Calculations on the recoil ejection of Cl from the surface of non-crystalline Al₂O₃ with OH, rearranged, then with added HCl at an areal density of 0.9 nm⁻² (Cl coordinated to 1 Al of the surface, topmost atom 0.34 Å higher, Cl kicked straight out along the normal, lateral cell area 1.11 nm², 0 K) with r2SCAN molecular dynamics (remark: not checked against measurements; it probably comes clear as an ion, and the cost of making it neutral is counted; a learned potential made the glass) yield a minimum recoil kinetic energy needed to escape the surface of 6.22 eV and a ratio of threshold recoil energy to frozen-atom removal energy of 1.13.
Calculations on the recoil ejection of O from the surface of fluorinated bixbyite-phase In₂O₃ (111) surface with 3.4 bridging F per nm² (kick 50° from the outward normal at a random open azimuth to the O atom with 3 O-In bonds to the surface, 0.63 Å below the highest atom, 1.78 nm² cell at 0 K) with r2SCAN molecular dynamics (remark: not checked against measurements; it probably has to squeeze past another atom) yield a minimum recoil kinetic energy needed to escape the surface of 7.27 eV and a ratio of threshold recoil energy to frozen-atom removal energy of 1.16.
Calculations on the recoil ejection of As from the surface of clean (110) surface of GaAs (As on top of the slab, bound to the surface by 3 As-Ga bonds, kicked 50° off the outward normal along a random unobstructed azimuth, 1.35 nm² lateral cell, 0 K) with r2SCAN molecular dynamics (remark: not checked against measurements; it probably has to squeeze past another atom; a weaker kick sends it skimming sideways, and might free it in the end) yield a minimum recoil kinetic energy needed to escape the surface of 9.80 eV and a ratio of threshold recoil energy to frozen-atom removal energy of 1.70.
Calculations on the recoil ejection of F from the surface of initially clean Cu(111) surface with F at a coverage of 6.1 × 10¹⁴ cm⁻² (momentum imparted along the outward normal to the topmost atom, F, held to the surface by 3 F-Cu bonds, 0.66 nm² surface cell at 0 K) with r2SCAN molecular dynamics (remark: this method missed its lab check on differences between elements' cohesive energies) yield a minimum recoil kinetic energy needed to escape the surface of 4.17 eV and a ratio of threshold recoil energy to frozen-atom removal energy of 1.04.